First-principles data

monoclinic lanthanum manganite [P2₁/c]; r²SCAN+U; magnetic moment per atom 0.80 Bohr magnetons per atom
rhombohedral tin thiohypodiphosphate [R3̄]; rev-vdW-DF2; heat of formation -0.29 eV atom⁻¹
cubic MnPd₃O₄ (manganese palladium oxide) [Pm3̄n]; r²SCAN+U; magnetic moment per atom 0.00 Bohr magnetons per atom
orthorhombic Nb₄Ir₃B₂ (niobium iridium boride) [Cmmm], without spin polarization; DFT (PBE); heat of formation -0.60 eV atom⁻¹